Calculated properties

## gaseous BClBr2, name: dibromochloroborane
binary-encounter-Bethe (BEB) theory on G0W0 levels//ωB97X-D3(BJ) results
remark: not checked against measurements
Maxwellian electron-impact ionization rate coefficient at Te = 2 eV: 3e-16 m³/s
Maxwellian electron-impact ionization rate coefficient at Te = 3 eV: 2.8e-15 m³/s
Maxwellian electron-impact ionization rate coefficient at Te = 5 eV: 1.9e-14 m³/s
Maxwellian electron-impact ionization rate coefficient at Te = 10 eV: 9.9e-14 m³/s

## gaseous InCl2(AsH3), name: (arsine)dichloroindium
binary-encounter-Bethe (BEB) theory on G0W0 levels//ωB97X-D3(BJ) results
remark: not checked against measurements
Maxwellian electron-impact ionization rate coefficient at Te = 2 eV: 6.2e-16 m³/s
Maxwellian electron-impact ionization rate coefficient at Te = 3 eV: 4.7e-15 m³/s
Maxwellian electron-impact ionization rate coefficient at Te = 5 eV: 2.8e-14 m³/s
Maxwellian electron-impact ionization rate coefficient at Te = 10 eV: 1.3e-13 m³/s